Computed values

Compound; Symmetry; Method; Result
RbIBr2; Pnma; G0W0@r2SCAN (with r2SCAN's spin-orbit coupling added); "calculated least direct gap by G0W0 with spin-orbit coupling 3.92 eV; calculated excess of the least direct gap over the band gap by G0W0 with spin-orbit coupling 0.00 eV"
SnBrF; Ama2, No. 40; G0W0@r2SCAN (with r2SCAN's spin-orbit coupling added); "calculated least direct gap by G0W0 with spin-orbit coupling 4.63 eV; calculated excess of the least direct gap over the band gap by G0W0 with spin-orbit coupling 0.02 eV"
Ba2Se3S; Fmm2, No. 42; G0W0@r2SCAN (with r2SCAN's spin-orbit coupling added); "calculated least direct gap by G0W0 with spin-orbit coupling 3.04 eV; calculated excess of the least direct gap over the band gap by G0W0 with spin-orbit coupling 0.61 eV"
bismuth titanium oxide (Bi4Ti3O12); R3, No. 146; G0W0@r2SCAN (with r2SCAN's spin-orbit coupling added); "calculated least direct gap by G0W0 with spin-orbit coupling 4.05 eV; calculated excess of the least direct gap over the band gap by G0W0 with spin-orbit coupling 0.12 eV"
Ta2NbN3S3; P-1, No. 2; G0W0@r2SCAN (with r2SCAN's spin-orbit coupling added); "calculated least direct gap by G0W0 with spin-orbit coupling 1.50 eV; calculated excess of the least direct gap over the band gap by G0W0 with spin-orbit coupling 0.00 eV"
potassium telluride (K2Te3); Pnma, No. 62; G0W0@r2SCAN (with r2SCAN's spin-orbit coupling added); calculated least direct gap by G0W0 with spin-orbit coupling 2.08 eV
rubidium sodium telluride (RbNaTe); P-62m, No. 189; G0W0@r2SCAN (with r2SCAN's spin-orbit coupling added); "calculated least direct gap by G0W0 with spin-orbit coupling 3.19 eV; calculated excess of the least direct gap over the band gap by G0W0 with spin-orbit coupling 0.00 eV"
RbBr2F; Cmcm, No. 63; G0W0@r2SCAN (with r2SCAN's spin-orbit coupling added); "calculated least direct gap by G0W0 with spin-orbit coupling 4.58 eV; calculated excess of the least direct gap over the band gap by G0W0 with spin-orbit coupling 0.00 eV"